| crystal | space group | measured | functional | result |
|---|---|---|---|---|
| TiPb$_{15}$O$_{17}$ | Pmm2 | - | r2SCAN | crystal density 8.78 g/cm3; formation energy ΔE$_{cp}$ relative to the most competing phases 6 meV/atom; E$_{coh}$ per atom 4.32 eV atom⁻¹ |
| Al$_{2}$Cu$_{4}$Pa | I4/mmm | - | r2SCAN | crystal density 8.69 g/cm3; formation energy ΔE$_{cp}$ relative to the most competing phases 22 meV/atom; E$_{coh}$ per atom 4.40 eV atom⁻¹; total density of states (TDOS) at E$_{F}$ 0.51 per eV per atom |
| spinel Cr$_{2}$CdO$_{4}$ | - | density = 5790 kg/m³ | r2SCAN | crystal density 5.84 g/cm3; formation energy ΔE$_{cp}$ relative to the most competing phases -32 meV/atom; E$_{coh}$ per atom 4.90 eV atom⁻¹ |
| Co$_{5}$Ti | Cmmm | - | r2SCAN | crystal density 8.31 g/cm3; E$_{coh}$ per atom 4.79 eV atom⁻¹; total density of states (TDOS) at E$_{F}$ 0.63 per eV per atom |
| Janus SnSeS | P3m1 | - | r2SCAN+rVV10 | crystal density 5.15 g/cm3; formation energy ΔE$_{cp}$ relative to the most competing phases 14 meV/atom; E$_{coh}$ per atom 3.55 eV atom⁻¹ |
| Zn$_{2}$CdO$_{3}$ | Cmc2$_{1}$ | - | r2SCAN | crystal density 6.15 g/cm3; formation energy ΔE$_{cp}$ relative to the most competing phases 25 meV/atom; E$_{coh}$ per atom 3.57 eV atom⁻¹ |
| WTl$_{6}$O$_{12}$ | R$\bar{3}$ | - | r2SCAN | crystal density 10.27 g/cm3; formation energy ΔE$_{cp}$ relative to the most competing phases -3 meV/atom; E$_{coh}$ per atom 3.98 eV atom⁻¹ |
| SnLi$_{2}$S$_{3}$ | Cc | SnLi2S3 (monoclinic, C2/c): density = 3.507 g/cm³ (X-ray density) | r2SCAN | crystal density 2.85 g/cm3; formation energy ΔE$_{cp}$ relative to the most competing phases -19 meV/atom; E$_{coh}$ per atom 3.60 eV atom⁻¹ |
| CdHgMg$_{2}$Se$_{4}$ | I$\bar{4}$2m | - | r2SCAN+rVV10 | crystal density 5.16 g/cm3; formation energy ΔE$_{cp}$ relative to the most competing phases 23 meV/atom; E$_{coh}$ per atom 3.01 eV atom⁻¹ |
| Ag$_{2}$SbSe$_{3}$ | C2/m | - | r2SCAN+rVV10 | crystal density 5.69 g/cm3; formation energy ΔE$_{cp}$ relative to the most competing phases 151 meV/atom; E$_{coh}$ per atom 2.91 eV atom⁻¹ |
| rock-salt ZrB | Fm$\bar{3}$m | density = 6.5 g/cm³ (NaCl type) | r2SCAN | crystal density 5.72 g/cm3; E$_{coh}$ per atom 6.38 eV atom⁻¹; total density of states (TDOS) at E$_{F}$ 0.552 per eV per atom |
| GaMnYO$_{5}$ | Pbam | - | r2SCAN | crystal density 5.60 g/cm3; formation energy ΔE$_{cp}$ relative to the most competing phases -31 meV/atom; E$_{coh}$ per atom 5.76 eV atom⁻¹ |
| Fe13Ga3 | Amm2 | - | r2SCAN | crystal density 8.02 g/cm3; formation energy ΔE$_{cp}$ relative to the most competing phases 15 meV/atom; E$_{coh}$ per atom 4.41 eV atom⁻¹; total density of states (TDOS) at E$_{F}$ 0.57 per eV per atom |
| Au$_{2}$HgGeTe$_{3}$Se | Cm | - | r2SCAN+rVV10 | crystal density 8.04 g/cm3; formation energy ΔE$_{cp}$ relative to the most competing phases 99 meV/atom; E$_{coh}$ per atom 2.87 eV atom⁻¹ |
| Sr$_{3}$As$_{4}$ | Fdd2 | - | r2SCAN | crystal density 4.64 g/cm3; formation energy ΔE$_{cp}$ relative to the most competing phases -13 meV/atom; E$_{coh}$ per atom 3.56 eV atom⁻¹ |
| PtFe$_{8}$ | I4/mmm | - | r2SCAN | crystal density 9.67 g/cm3; formation energy ΔE$_{cp}$ relative to the most competing phases 11 meV/atom; E$_{coh}$ per atom 4.89 eV atom⁻¹; total density of states (TDOS) at E$_{F}$ 0.45 per eV per atom |